First-principles data

HSE06 ΔSCF on r2SCAN+rVV10 geometries run on hydroxylated (0001) surface of wurtzite ZnO with 5.6 bridging OH groups per nm², O atom (in C2H5OZn; bonded to C and Zn, and to Zn of the surface) of the adsorbed product of the step O-ZnEt* + H2O2 → O-Zn(OEt)* + H2O (earlier: ZnEt2 binds at O-H and loses Et as C2H6), adsorption density 0.92 nm⁻² (remark: its lab check passed, but had no case like this; the slab has an unscreened polarization field; the slab's own field lowers the top's lines by roughly 0.2 eV against the substrate's; the product may have lower forms) finished: O 1s BE (vs. E_vac of the adsorbate-free surface, one-point calibration to experiment) = 534.10 eV, XPS chemical shift of O 1s from the substrate component = 0.98 eV
HSE06 ΔSCF on r2SCAN+rVV10 geometries run on rutile SnO2(110) bearing terminal and bridging OH at 4.7 and 4.7 nm⁻² respectively, O atom (in C2F3O2; bonded to C, and to Sn of the surface) of the adsorbed product of the step OH* + CF3COOH → O2CCF3* + H2O, adsorption density 0.78 nm⁻² (remark: its lab check passed, but had no case like this; the product may have lower forms) finished: O 1s BE (vs. E_vac of the adsorbate-free surface, one-point calibration to experiment) = 537.58 eV, XPS chemical shift of O 1s from the substrate component = 1.55 eV
HSE06 ΔSCF on r2SCAN+rVV10 geometries run on amorphous SiO2 with 4.1 OH per nm², surface O atom (bonded to H and Si, and to Mo of the adsorbate; donating an H bond to O; 0.1 Å below the adsorbate-free surface's top heavy atom) beside intact adsorbed MoCl5, coverage 0.69 per nm² (remark: its lab check passed, but had no case like this; one small patch, and a learned potential made the glass; the surface is metastable, as it has a lower form) finished: O 1s BE (vs. E_vac of the adsorbate-free surface, one-point calibration to experiment) = 538.82 eV, XPS chemical shift of O 1s from the substrate component = 0.65 eV
PBEsol ΔSCF on r2SCAN+rVV10 geometries run on pristine iridium (111) substrate, O atom (bonded to N) of intact adsorbed Co(CO)3(NO), adsorption density 0.98 nm⁻² (remark: its lab check passed, but had no case like this; at best metastable, as a reacted form is lower; a charge-transfer final state, so the main line may lie higher) finished: binding energy of the O 1s photoemission line (zero at the Fermi level, calibrated using one measured line) = 532.88 eV
PBEsol ΔSCF on r2SCAN+rVV10 geometries run on hydroxylated monoclinic HfO2(001) surface (7.6 bridging OH/nm²), surface O atom (bonded to 2 Hf, and to Hf of the adsorbate; level with the adsorbate-free surface's top heavy atom) beside reacted HfCp(NMe2)3 (turned into C11H24HfN3 (with H from the slab, on Hf and O)), adsorption density 0.95 nm⁻² (remark: its lab check passed, but had no case like this; other products may be lower) finished: O 1s BE (vs. E_vac of the adsorbate-free surface, one-point calibration to experiment) = 535.31 eV, XPS chemical shift of O 1s from the substrate component = -0.09 eV
HSE06 ΔSCF on r2SCAN+rVV10 geometries run on hydroxylated α-Al2O3(0001) (5.1 terminal OH/nm², 5.1 bridging OH/nm²), surface O atom (bonded to 3 Al; accepting an H bond from O; 2.3 Å below the adsorbate-free surface's top heavy atom) beside intact adsorbed acetic acid, adsorption density 0.73 nm⁻² (remark: a bond of the surface opens) finished: O 1s BE (vs. E_vac of the adsorbate-free surface, one-point calibration to experiment) = 536.37 eV, XPS chemical shift of O 1s from the substrate component = -0.11 eV
HSE06 ΔSCF on r2SCAN+rVV10 geometries run on Y2O3(111) (bixbyite, fluorinated, bridging F at 3.1 nm⁻²), O atom (in CHO2; bonded to C, and to 2 Y of the surface) of reacted HCOOH (split into CHO2 (on Y) and H (on O)), adsorption density 0.52 nm⁻² (remark: its lab check passed, but had no case like this; other products may be lower) finished: O 1s BE (vs. E_vac of the adsorbate-free surface, one-point calibration to experiment) = 536.87 eV, XPS chemical shift of O 1s from the substrate component = 2.95 eV
r2SCAN ΔSCF on r2SCAN+rVV10 geometries run on pristine tungsten (110) substrate, O atom (bonded to C; one of 3 alike) of intact adsorbed W(CO)6, adsorption density 0.88 nm⁻² (remark: its lab check passed, but had no case like this; partly dissociated, with a bond stretched by over 18%; at best metastable, as a reacted form is lower; a charge-transfer final state, so the main line may lie higher) finished: binding energy of the O 1s photoemission line (zero at the Fermi level, calibrated using one measured line) = 532.59 eV